Computed values

Formula  Case  Theory  Remark  Greatest force pulling the F back [eV/Å]  Rise of the F at the greatest force [Å]  Angle of its flight from the normal (as the F comes clear) [degrees]  Kinetic energy of its lateral motion (as the F comes clear) [eV]  Kinetic energy of the slab (as the F comes clear) [eV]  Largest displacement in the slab (as the F comes clear) [Å]
F/Mo(110) at a coverage of 3.6 atoms/nm²  recoil ejection of F from the surface, outermost F atom with 3 F-Mo bonds to the surface, 5.69 eV recoil along the outward surface normal, 0.84 nm² cell, 0 K, single trajectory  r2SCAN molecular dynamics  the fragment may still share charge with the slab where its flight was stopped  2.60  0.80  7  0.02  0.09  0.14